Simulation summary

Compound	System	Functional	Remark	Result
amorphous In-Ga-Zn oxide (In:Ga:Zn = 5:1:6)	In atom (bonded to 6 O; 3.98 Å from the defect) at an O vacancy (charge 0; the missing O was bonded to 4 Zn; nearest metals Zn at 1.6 Å, Zn at 1.6 Å, Zn at 1.7 Å, Zn at 2.1 Å and Ga at 3.5 Å)	HSE06 on r2SCAN geometries	such values missed their lab check, which had only other elements; a learned potential made the glass	QCC C_Q for In-115 234 MHz
C-type Y<sub>2</sub>O<sub>3</sub>	migration of the Al interstitial, path: the lowest for long-range travel, charge +1	r2SCAN meta-GGA	a rival form or path lies close; not checked against measurements	ΔV<sub>m</sub> (> 0 if the migration barrier rises under compression) 6.7 Å3; rate of change of the diffusion barrier with equibiaxial tensile strain in the (001) plane, lowest value over orientations -102 meV/%; rate of change of the diffusion barrier with equibiaxial tensile strain in the (001) plane, highest value over orientations 16 meV/%; min. dE_m/dε over orientations (uniaxial stress ∥ [110], tensile ε > 0) -124 meV/%; max. dE_m/dε over orientations (uniaxial stress ∥ [110], tensile ε > 0) 42 meV/%